Q: What does DFT-r2SCAN give for Mn₂BN in P6₃/mmc?
A: The D_calc is 6.30 g/cm^3, the energy above the lowest-energy combination of other phases is 620 meV per atom, the cohesive energy of the solid is 4.43 eV atom⁻¹ and the N(E_F) is 0.41 per eV per atom.

Q: What does DFT-r2SCAN give for TiMo2Si in P42/mmc?
A: The average volume per atom is 14.7 Å³ per atom.

Q: What does r2SCAN+U give for Fe2VO4F in I41/amd?
A: The total magnetic moment per atom is 0.00 μ_B/atom.

Q: What does DFT-r2SCAN give for Y₂MgC₂ in I4/mmm?
A: The average volume per atom is 18.0 Å³ per atom.

Q: What does r2SCAN+rVV10 give for Rh₂WO₇ in Pc?
A: The average volume per atom is 10.9 Å³ per atom.

Task: estimate the PBEsol with Hubbard-I f levels result for Cs₂KEuF₆ in Fm3̄m.
Answer: computed band gap in the Hubbard-I approximation (zero or set by a 4f level) 4.9 eV

Q: What does r2SCAN+U give for Zn2FeScO5 in Pmc21?
A: The formation energy from the elements is -2.31 eV atom⁻¹.

Q: What does DFT-r2SCAN give for CuIn₂Si₂N₅ in C2?
A: The average volume per atom is 12.7 Å³ per atom.

Task: estimate the r2SCANh result for MnRuO4 in I41md.
Answer: total magnetic moment per atom 0.00 μ_B/atom

Task: estimate the DFT-r2SCAN result for YSc₃O₆ in P2₁/m.
Answer: D_calc 4.61 g/cm^3, energy above the lowest-energy combination of other phases 42 meV per atom and cohesive energy of the solid 7.15 eV atom⁻¹

Q: What does DFT-r2SCAN give for the (11-21) surface of ZrTiMn3Si in P63mc?
A: The surface energy per unit area is 2.08 J m⁻².

Q: What does r2SCAN+U give for SrCa₇V₆O₁₄ in R3̄?
A: The energy gain ΔE of the spin-spiral (SS) state vs. the lowest collinear state is 4.1 meV per magnetic atom, the magnitude of the spin-spiral wave vector q is 294 ° per nm, the spin-spiral period length 2π/q is 12 angstrom and the canting angle from collinear alignment of the spin spiral's closest spins that rotate relative to each other is 85 deg.

Task: estimate the r2SCAN+DMFT at 600 K, paramagnetic result for BaSr₂Cu₃O₆ in P6/mmm (double counting: following, kelvin: 600).
Answer: paramagnetic DMFT band gap 0.0 eV

Q: What does r2SCAN+U give for Ti₂RuO₆ in P4₂/mnm?
A: The altermagnetic (AM) stabilisation energy ΔE = min(E_non-AM) − min(E_AM) is -6.4 meV per magnetic atom.

Task: estimate the r2SCAN+rVV10 result for SnS₃ in P4̄2₁m.
Answer: average volume per atom 21.1 Å³ per atom

Q: What does DFT-r2SCAN give for KScIn₂F₆ in Fm3̄m?
A: The formation energy from the elements is -2.96 eV atom⁻¹.

Q: What does DFT-r2SCAN give for Cs₄HgCdAsP in R3m?
A: The total magnetic moment per atom is 0.00 μ_B/atom.

Task: estimate the derived from DFT (r2SCAN) result for Cs₂PbCdSe₄ in C2.
Answer: r2SCAN mean-field band gap underlying one-shot GW 1.49 eV

Q: What does PBEsol+DMFT at 600 K with a fixed double counting, paramagnetic give for Y₂Fe₂CoIr in C2/m (double counting: fixed, kelvin: 600)?
A: The paramagnetic DMFT band gap is 0.0 eV, the mass enhancement m*/m from DFT+DMFT is 3.20, the DMFT electronic specific heat coefficient per formula unit is 83.2 mJ/(mol K²), the largest long-lived local moment along one axis in paramagnetic DMFT is 1.70 Bohr magnetons and the largest equal-time local moment along one axis in DMFT is 2.35 Bohr magnetons.

Q: What does r2SCAN+U+rVV10 give for YCoTiI7 in P2/c?
A: The computed min. direct gap is 1.06 eV.

Task: estimate the r2SCAN+rVV10 result for CuSnP in P6₃/mmc.
Answer: formation energy from the elements 0.07 eV atom⁻¹

Q: What does r2SCAN+rVV10 give for ZrVSbO₇ in Cc?
A: The formation energy from the elements is -2.49 eV atom⁻¹.

Task: estimate the DFT-r2SCAN result for GeMo₂N₄ in I4̄m2.
Answer: D_calc 7.61 g/cm^3, energy above the lowest-energy combination of other phases 135 meV per atom, cohesive energy of the solid 5.19 eV atom⁻¹ and N(E_F) 0.11 per eV per atom

Task: estimate the DFT-r2SCAN result for FeIn2Si in P21/m.
Answer: average volume per atom 18.5 Å³ per atom